Computed values

the study of doping limits (r²SCAN, against HSE06's band edges) predicts that O4 Rh1 Ta1 [Pbcn] has a Fermi-level limit for hole doping, measured upward from the top of the valence band of 0.70 eV, a CBM energy minus n-type Fermi-level pinning energy of 1.18 eV and a doping limit (lesser of n-type and p-type) of 0.70 eV.